Computed values

Compound; Space group; Case; measured; Functional; Remark; Result
W₂MoS₆; Cm; isolated sheet, 2-layer stack; -; SCAN; -; average electron effective mass 0.35 m_0
NbTaLi₂O₆(010); Amm2; 13.3-Å-thick slab; -; DFT-PBE; -; computed minimum direct energy gap 3.318 eV
nickeline (NiAs); P6₃/mmc; (112̄0) surface, 3.6-Å-thick slab; -; revPBE; -; vacuum work function 4.56 eV
ringwoodite (Mg₂SiO₄); -; point defect Fᵢ⁰, 28-site supercell; -; HSE06@PBE; -; "computed HOMO-LUMO gap 3.535 eV; total magnetic moment per cell 1 Bohr magnetons; largest single-site spin moment (m_max) 0.397 Bohr magnetons"
Ti2Cl3Br3; R3; -; -; r2SCAN+rVV10; -; magnetization M 0.25 μB/atom
zinc-blende InSb; F-43m; (110) surface, 7.0 Å film; -; revTPSS; doubtful: it includes the strain energy of another functional's geometry; surface energy 0.40 J m-2
Sc₃GaN₄; Pmm2; -; -; DFT-PBE; -; "unit-cell edge length a 3.623 Å; b lattice parameter 4.514 Å; cell length c 6.364 Å"
Ga₈Se₅S₃; Cm; isolated sheet, 2-layer stack; -; revPBE+D3; doubtful; electron affinity 3.55 eV
W2Re; Fmmm; (001) surface, 13.3 Å film; -; DFT-PBEsol; -; vacuum work function 5.04 eV
PtPdSi2; Pmn21; -; -; revPBE; doubtful: it includes the strain energy of another functional's geometry; E_form -0.57 eV/atom
cubic InP(110); F4̄3m; 8.4-Å-thick slab; surface energy = 0.86 J/m² ((110) face, fracture surface energy); PBE+D3(BJ); doubtful: it includes the strain energy of another functional's geometry; surface energy 0.79 J m-2
TaCrTe₄; Pmn2₁; isolated sheet, 2-layer stack; -; DFT (LDA); -; "N(E) within ~0.2 eV of EF 0.341 states/eV per atom; spin polarization near the Fermi level -27.95 %; largest single-site spin moment (m_max) 2.889 Bohr magnetons"
galena (PbS); -; (001) surface, 14.8-Å-thick slab; PbS (Fm-3m): electron affinity = 4.6 eV (300 K); WC; -; electron affinity 3.51 eV
α-cristobalite-like CO2; P41212; -; CO2 (cubic, Pa-3): density = 1.56 g/cm³ (194 K); DFT (LDA); -; "unit-cell edge length a 3.986 Å; cell length c 5.528 Å; ρ 3.327 g/cm³; average distance from each atom to its closest neighbor 1.367 Å; shortest interatomic contact 1.367 Å"
Al₂NiTi; I4/mmm; -; -; DFT-PBE; -; atomic volume 14.2 Å^3/atom
LiAgTa2O6; R32; -; -; DFT-PBE; -; bulk modulus K 147 GPa
WMoO4; P-6m2; neutral Mo vacancy, 24-atom cell; -; PBE+D3(BJ); doubtful; "total magnetic moment per cell 0.122 Bohr magnetons; largest single-site spin moment (m_max) 0.029 Bohr magnetons"
LuCsS₂; P6₃/mmc; -; -; PET-OMAD-S (machine-learned potential); -; atomic volume 26.8 Å^3/atom
hexagonal diamond Sn(0001); -; 3.8 Å slab, dangling bonds saturated with H; -; DFT-r2SCAN; -; "centre-to-centre vertical distance between the film's highest and lowest atoms other than hydrogen 0.841 Å; d_min (non-H atoms only) 2.801 Å"
Au₂BrCl; I4₁md; -; -; DFT-r2SCAN; -; E_form -0.28 eV/atom
NbMo2; P-3m1; (10-10) surface, 10.5 Å film; -; DFT-PBE; -; computed bandgap 0.00 eV
HfMo2; Fd-3m; Zr substituting for Hf, 1 in 8; -; DFT-r2SCAN; -; N(E) within ~0.4 eV of EF 0.518 states/eV per atom
Al₈Co₃; C2/m; -; -; SevenNet-0 (machine-learned potential); -; minimum optical phonon frequency ω_min at the Γ point (imaginary modes negative) 87.16 cm-1
B1 SrO; -; -; band gap = 5.8 eV; DFT-PBEsol; -; computed bandgap 3.25 eV
GeSi₂(001); C2/m; 13.5 Å slab, dangling bonds saturated with H; -; DFT (LDA); -; computed bandgap 0.72 eV
RbC₈(101̄0); P6/mmm; 8.6-Å-thick slab; -; DFT-PBE; -; surface energy 2.49 J m-2
MgGeSn₂O₆; R3; -; -; DFT-PBE; -; "elastic stiffness coefficient c33 140.0 GPa; elastic stiffness coefficient c44 43.92 GPa; Poisson's ratio (Hill) 0.330; longitudinal sound velocity vl (polycrystalline) 5.720 km/s; polycrystalline shear wave velocity 2.883 km/s; Debye characteristic temperature from elastic data 412.6 K"
θ-Al₂O₃(100); -; 11.6-Å-thick slab; Al2O3 (phase not stated): mean surface energy = 0.905 J/m² (face); rigid-ion Morse (force field); -; surface energy 1.72 J m-2
PbSi₅Ge₃C₃; Cm; -; -; rSCAN; -; N(E) within ~0.4 eV of EF 0.141 states/eV per atom
Mo₂Ti; Fmmm; -; -; AM05; -; N(E) within ~0.4 eV of EF 0.962 states/eV per atom
Ga₂CoFe₅Ti₄; Amm2; -; -; DFT-r2SCAN; doubtful: it includes the strain energy of another functional's geometry; enthalpy of mixing ΔH_mix from the P63/mmc end members Ti₂Fe₃Ga and Ti₂Co₃Ga -24.95 meV/atom
InGa3Se4; Cm; sheet, 2 layers; -; r2SCAN+D3(BJ); -; "average distance from each atom to its closest neighbor 2.474 Å; thickness excluding van der Waals radii 13.21 Å; avg. interlayer spacing 8.180 Å"